compound; space group; case; theory; remark; result
O4Pb3Sn; No. 6; -; rev-vdW-DF2; -; "min. O–1NN distance 2.107 angstrom; longest center-to-vertex distance in the O coordination polyhedron 2.479 angstrom"
Hf2N2O; C2/c; -; r2SCAN meta-GGA; -; "min. O–1NN distance 2.130 angstrom; longest center-to-vertex distance in the O coordination polyhedron 2.312 angstrom"
GeO6Si2; No. 5; -; DFT (PBE); -; "min. O–1NN distance 1.627 angstrom; longest center-to-vertex distance in the O coordination polyhedron 1.754 angstrom"
HfO8Ti2W; No. 8; -; r2SCAN meta-GGA; -; "min. O–1NN distance 1.753 angstrom; longest center-to-vertex distance in the O coordination polyhedron 2.322 angstrom"
Ba2LaNbO6; No. 12; -; DFT (PBEsol); -; "min. O–1NN distance 1.997 angstrom; longest center-to-vertex distance in the O coordination polyhedron 1.997 angstrom"
B3Cd4O10Sb; No. 8; -; DFT (PBE); -; "min. O–1NN distance 1.380 angstrom; longest center-to-vertex distance in the O coordination polyhedron 1.996 angstrom"
Ba2NbO6Sc; No. 25; +2.4% isotropic strain within the (010) plane; DFT (PBEsol); doubtful; min. O–1NN distance 1.856 angstrom
NbO5Ta; No. 10; -; DFT (PBE); -; "min. O–1NN distance 1.809 angstrom; longest center-to-vertex distance in the O coordination polyhedron 1.937 angstrom"
Cu4In3AlO8; P2/m; -; r2SCAN meta-GGA; -; "min. O–1NN distance 1.838 angstrom; longest center-to-vertex distance in the O coordination polyhedron 2.224 angstrom"
barium dititanate; No. 12; -; DFT (PBE); -; "min. O–1NN distance 1.736 angstrom; longest center-to-vertex distance in the O coordination polyhedron 2.203 angstrom"
Mg2O5Zn3; No. 8; -; r2SCAN meta-GGA; -; "min. O–1NN distance 1.957 angstrom; longest center-to-vertex distance in the O coordination polyhedron 1.986 angstrom"
ClO8Pb2Se2V; No. 4; -; r2SCAN meta-GGA; -; "min. O–1NN distance 1.636 angstrom; longest center-to-vertex distance in the O coordination polyhedron 1.972 angstrom"
Ge3O8Si; No. 12; -; DFT (PBEsol); -; "min. O–1NN distance 1.787 angstrom; longest center-to-vertex distance in the O coordination polyhedron 1.924 angstrom"
GeO8Si3; No. 5; -; r2SCAN meta-GGA; -; "min. O–1NN distance 1.611 angstrom; longest center-to-vertex distance in the O coordination polyhedron 1.739 angstrom"
MgCd2ZnO4; Pm; -; DFT (PBEsol); -; "min. O–1NN distance 1.957 angstrom; longest center-to-vertex distance in the O coordination polyhedron 2.236 angstrom"
AlN2OTa; No. 12; -; DFT (PBEsol); -; "min. O–1NN distance 1.968 angstrom; longest center-to-vertex distance in the O coordination polyhedron 1.968 angstrom"
HZO; No. 7; -; DFT (PBEsol); -; "min. O–1NN distance 2.030 angstrom; longest center-to-vertex distance in the O coordination polyhedron 2.253 angstrom"
MoO6W; No. 99; at a pressure of 6 GPa; DFT (PBEsol); doubtful; min. O–1NN distance 1.718 angstrom
InAl3O6; Cm; -; r2SCAN meta-GGA; -; "min. O–1NN distance 1.741 angstrom; longest center-to-vertex distance in the O coordination polyhedron 2.180 angstrom"
GeO4Si; No. 5; -; DFT (PBE); -; "min. O–1NN distance 1.617 angstrom; longest center-to-vertex distance in the O coordination polyhedron 1.757 angstrom"
AlCu2InO4; No. 10; -; DFT (PBE); -; "min. O–1NN distance 1.859 angstrom; longest center-to-vertex distance in the O coordination polyhedron 2.211 angstrom"
InScO3; C2/m; -; DFT (PBEsol); -; "min. O–1NN distance 1.988 angstrom; longest center-to-vertex distance in the O coordination polyhedron 2.431 angstrom"
niobium pentoxide; No. 10; -; r2SCAN meta-GGA; -; "min. O–1NN distance 1.900 angstrom; longest center-to-vertex distance in the O coordination polyhedron 2.228 angstrom"
vanadium dioxide(B); No. 12; -; DFT (PBEsol); -; "min. O–1NN distance 1.703 angstrom; longest center-to-vertex distance in the O coordination polyhedron 2.230 angstrom"
Hf3O2Zr3; No. 5; +2% isotropic strain within the (001) plane; DFT (PBEsol); doubtful; min. O–1NN distance 2.231 angstrom
HfO8Ti3; No. 3; -; r2SCAN meta-GGA; -; "min. O–1NN distance 1.871 angstrom; longest center-to-vertex distance in the O coordination polyhedron 2.152 angstrom"
Ba2O6SnTa; No. 123; -; DFT (PBEsol); doubtful: the k-mesh, or the interpolation on it, may be too coarse; "min. O–1NN distance 2.007 angstrom; longest center-to-vertex distance in the O coordination polyhedron 2.139 angstrom"
CoNi3O4; No. 10; -; DFT (PBEsol); -; "min. O–1NN distance 2.059 angstrom; longest center-to-vertex distance in the O coordination polyhedron 2.085 angstrom"
NbO8V3; No. 10; -; DFT (PBEsol); -; "min. O–1NN distance 1.828 angstrom; longest center-to-vertex distance in the O coordination polyhedron 2.087 angstrom"
V6O13; C2/m; -; DFT (PBE); -; "min. O–1NN distance 1.644 angstrom; longest center-to-vertex distance in the O coordination polyhedron 2.093 angstrom"
alpha-Hg2MoO4; C2/c; -; r²SCAN+rVV10; -; "min. O–1NN distance 1.749 angstrom; longest center-to-vertex distance in the O coordination polyhedron 1.896 angstrom"
titanium orthosilicate; No. 13; -; DFT (PBEsol); -; "min. O–1NN distance 1.784 angstrom; longest center-to-vertex distance in the O coordination polyhedron 1.936 angstrom"